First-principles data

BaCaNiSbO6 (No. 216)
functional: DFT-PBEsol
remark: doubtful: the cell and its end members may not have kept one structure
energy of mixing ΔE_mix (reference states: Ba2NiSbO6 and Ca2NiSbO6, both in space group Fm-3m): 17.72 meV per atom